Calculated properties

r2SCAN predicts that an O atom (bonded to 1 Ga and 2 Zn; 3.18 Å from the defect) at an O vacancy with one H 2.2 Å away (charge -1; as H on metal; the missing O was bonded to 2 In and 1 Zn; the metals nearest to the vacant site are In at 1.6 Å, Zn at 1.7 Å, In at 2.4 Å, Ga at 3.3 Å and In at 3.5 Å) in amorphous In-Ga-Zn oxide (In:Ga:Zn = 3:1:1) (remark: such values missed their lab check; a learned potential made the glass; it may ionize in a larger cell; metals trap two of the electrons, and in HSE06 such forms are almost never as stable as charge +1) has a quadrupole coupling C_Q of ¹⁷O of 4.21 MHz and a field-gradient asymmetry η of 0.82.
r2SCAN gives an O atom (bonded to 3 In and 1 Zn; 2.92 Å from the defect) at interstitial H (charge +1; as a hydroxyl; nearest metals Zn at 2.4 Å, In at 2.5 Å, In at 2.6 Å, In at 2.7 Å and Zn at 2.8 Å) in amorphous In-Zn-O with In:Zn = 2:1 (remark: such values missed their lab check; a learned potential made the glass) a quadrupole coupling C_Q of ¹⁷O of 1.41 MHz and a field-gradient asymmetry η of 0.70.
HSE06 on r2SCAN geometries predicts that an O atom (bonded to 1 Ga and 3 Zn; 2.89 Å from the defect) at interstitial H (charge +1; as a hydroxyl; nearest metals Ga at 2.4 Å, Zn at 2.4 Å, Zn at 2.5 Å, Ga at 2.6 Å and Zn at 2.7 Å) in amorphous Ga-Zn oxide (Ga:Zn = 1:5) (remark: such values missed their lab check; a learned potential made the glass; the sign means little, as η is near 1) has a quadrupole coupling C_Q of ¹⁷O of -3.20 MHz.
HSE06 on r2SCAN geometries predicts that an O atom (bonded to 2 Ga and 1 Zn; 3.64 Å from the defect) at an O vacancy (charge 0; the missing O was bonded to 2 Ga and 1 Zn; nearest metals Ga at 1.5 Å, Ga at 1.7 Å, Ga at 3.5 Å, Ga at 3.6 Å and Zn at 3.6 Å) in amorphous Ga-Zn-O with Ga:Zn = 1:1 (remark: such values missed their lab check; a learned potential made the glass; includes a lasting rearrangement of the glass) has a quadrupole coupling C_Q of ¹⁷O of 5.63 MHz.